Simulation summary

Crystal & System & Functional & Remark & Initial-state O 1s binding-energy shift (relative to its element's mean in the defect-free film) [eV] & Initial-state O 1s binding-energy shift (relative to the same atom without the defect) [eV] \\
\hline
amorphous InGaZnO4 of low density (5.53 g/cm³) & O atom (bonded to 2 In, 1 Ga and 1 Zn; 3.94 Å from the defect) at an O vacancy holding one H (charge -1; as H on metal; the missing O was bonded to 2 In and 1 Ga; nearest metals Ga at 2.0 Å, In at 2.6 Å, In at 2.9 Å, Ga at 2.9 Å and Zn at 3.3 Å) & r2SCAN meta-GGA & not checked against measurements; a learned potential made the glass; metals trap two of the electrons, and in HSE06 such forms are almost never as stable as charge +1; without the cell's charged background, about 0.2 eV higher per unit of positive charge; with the core hole its sign may differ & 0.47 & 0.05 \\